Calculated properties

interstitial C atom close to the interface between Al2O3 and 4H-SiC(0001), 0.5 Å into the amorphous Al2O3 from interface 2, the C face, (000-1), of 4H-SiC against Al2O3, bonded to 1 C + 3 Si at charge +2, bonded to 2 Al + 1 C + 1 Si at charge -4 / HSE06 (remark: one site in one model; a metastable level; includes a wider rearrangement of the stack; involves a charge that breaks a bond of the interface's own; not converged with the cell's size; this method missed its lab check; includes rebonding) / vertical (-1 → -2) level relative to the valence band maximum of 4H-SiC: 2.58 eV / E(q = -2, geometry of q = -1) − E(q = -2, relaxed geometry): 1.65 eV / ΔQ = (Σ mi ΔR_i²)^½ between charge states -1 and -2: 5.8 amu^½ Å
vacancy on the Si site near the interface of SiO2 on the polar faces of 4H-polytype SiC, model 4, 1.3 Å from the SiO2/4H-SiC(000-1) interface (C face, interface 2), on the SiC side, site bonded to 4 C / HSE06 (remark: one site in one model; the defect moves or rebonds away from this site; includes a wider rearrangement of the stack; not converged with the cell's size; this method missed its lab check) / vertical (+2 → +1) level relative to the valence band maximum of 4H-SiC: 1.64 eV / E(q = +1, geometry of q = +2) − E(q = +1, relaxed geometry): 0.44 eV / vertical (+1 → +2) level relative to the valence band maximum of 4H-SiC: 0.74 eV / E(q = +2, geometry of q = +1) − E(q = +2, relaxed geometry): 0.46 eV / ΔQ = (Σ mi ΔR_i²)^½ between charge states +2 and +1: 0.9 amu^½ Å